DFT results

[r²SCAN+rVV10] amorphous HfO2 surface with an OH density of 6.7 nm⁻², H2O adsorbed on a full inhibitor layer of bis(dimethylamino)dimethylsilane (bound by SiMe2(NMe2)2 + H* → SiC4H12N* + C2H7N; 1.7 per nm²), 1.19 nm² cell (remark: this method missed its lab check on layers' densities and losses; one patch of a glass that a learned potential made): adsorption energy of the intact molecule, negative when bound = -0.62 eV